Computed values

Calculations on zinc-blende CdTe (F-43m) (+3% uniaxial strain along [001], other dimensions held) with DFT-r2SCAN yield a mean distance to the nearest neighbour of 2.869 Å, a shortest distance from Te to its first shell of neighbours of 2.869 Å and a longest distance from Te to its first shell of neighbours of 2.869 Å.

Calculations on rock salt SrO (+2.4% [001]/[110] shear strain) with DFT-r2SCAN yield a mean distance to the nearest neighbour of 2.585 Å, a shortest distance from Sr to its first shell of neighbours of 2.585 Å and a longest distance from Sr to its first shell of neighbours of 2.585 Å.

With DFT-r2SCAN, we obtain for ordered BaYAs₀.₅P₀.₅ (Imma, No. 74) (in the Ba₂Sc₂AsP lattice) a mean distance to the nearest neighbour of 3.024 Å and a mean distance from the Y site to its 8 nearest neighbours of 2.969 Å.

With DFT-HSE06, we obtain for BaSe2S (P-421m) (-3% uniaxial strain along [100], other dimensions held) a mean distance to the nearest neighbour of 2.490 Å, a shortest distance from S to its first shell of neighbours of 2.225 Å and a longest distance from S to its first shell of neighbours of 2.225 Å.

With DFT-HSE06, we obtain for Ca6Ge2O (Fm-3m) (on the lattice of Ca6Sn2O) a mean distance to the nearest neighbour of 2.650 Å and a mean distance from the Ge site to its 12 nearest neighbours of 3.487 Å.

With r²SCAN+D3(BJ), we obtain for Zr₃Te₅Se (R3, No. 146) (in the Pt₃Te₅Se lattice) a mean distance to the nearest neighbour of 2.705 Å and a mean distance from the Zr site to its 6 nearest neighbours of 2.764 Å.

Calculations on YRh4P3 (P4/mmm) (on the lattice of CaRh4P3) with DFT-r2SCAN yield a mean distance to the nearest neighbour of 2.424 Å and a mean distance from the Y site to its 16 nearest neighbours of 3.069 Å.

With DFT-r2SCAN, we obtain for SbP₃ (R32, No. 155) (in the AsP₃ lattice) a mean distance to the nearest neighbour of 2.367 Å and a mean distance from the Sb site to its 3 nearest neighbours of 2.768 Å.

With r²SCAN+rVV10, we obtain for LiGeAs (R-3m, No. 166) (in the LiSnAs lattice) a mean distance to the nearest neighbour of 2.681 Å and a mean distance from the Ge site to its 3 nearest neighbours of 2.721 Å.

With DFT-r2SCAN, we obtain for BaPt₃B₂ (barium platinum boride) (P6/mmm, No. 191) (in the BaRh₃B₂ lattice) a mean distance to the nearest neighbour of 2.345 Å and a mean distance from the Pt site to its 4 nearest neighbours of 2.222 Å.

Calculations on CaZr2Ag2 (I4/mmm) (on the lattice of CaZr2Pt2) with DFT-r2SCAN yield a mean distance to the nearest neighbour of 2.777 Å and a mean distance from the Ag site to its 5 nearest neighbours of 2.679 Å.

With DFT-r2SCAN, we obtain for Sc6As2PSe3 (C2/m) (+2.4% uniaxial strain along [100], other dimensions held) a mean distance to the nearest neighbour of 2.702 Å, a shortest distance from P to its first shell of neighbours of 2.680 Å and a longest distance from P to its first shell of neighbours of 2.715 Å.

Calculations on Sn3SiGe4 (Cm) (+3% uniaxial strain along [001], other dimensions held) with DFT-r2SCAN yield a mean distance to the nearest neighbour of 2.557 Å, a shortest distance from Ge to its first shell of neighbours of 2.485 Å and a longest distance from Ge to its first shell of neighbours of 2.671 Å.

With DFT-r2SCAN, we obtain for the La-Ag compound La₃Ag (P4/mmm, No. 123) (in the La₃Cu lattice) a mean distance to the nearest neighbour of 3.358 Å and a mean distance from the Ag site to its 8 nearest neighbours of 3.264 Å.

Calculations on the Co-Al-Sn compound Co₄Al₃Sn (P4/mmm, No. 123) (in the Co₄Al₃Ge lattice) with DFT-PBEsol yield a mean distance to the nearest neighbour of 2.437 Å and a mean distance from the Sn site to its 8 nearest neighbours of 2.573 Å.

With DFT-r2SCAN, we obtain for KTe (potassium telluride) (Pbam, No. 55) (in the RbTe lattice) a mean distance to the nearest neighbour of 3.239 Å and a mean distance from the K site to its 11 nearest neighbours of 3.833 Å.